Calculated properties

binary-encounter-Bethe (BEB) theory on G0W0 levels//ωB97X-D3(BJ) run on gaseous Fe(OH), name: hydroxoiron (remark: not checked against measurements; a ground state's spin is unsure) finished: peak total electron-impact ionization cross section = 6.26 Å², electron energy at the peak of the ionization cross section = 86 eV
binary-encounter-Bethe (BEB) theory on Hartree-Fock orbitals with an ωB97M-V threshold run on gaseous La(NH2)(OiPr)2, name: amidodiisopropoxolanthanum (remark: not checked against measurements) finished: peak total electron-impact ionization cross section = 27.0 Å², electron energy at the peak of the ionization cross section = 78 eV
binary-encounter-Bethe (BEB) theory on G0W0 levels//ωB97X-D3(BJ) run on gaseous RuMeF3, name: trifluoro(methyl)ruthenium (remark: not checked against measurements; a ground state's spin is unsure) finished: peak total electron-impact ionization cross section = 11.8 Å², electron energy at the peak of the ionization cross section = 98 eV
binary-encounter-Bethe (BEB) theory on Hartree-Fock orbitals with an ωB97M-V threshold run on gaseous SnMe3(O2CH), name: (formato)trimethyltin (remark: this method missed its lab check) finished: peak total electron-impact ionization cross section = 16.6 Å²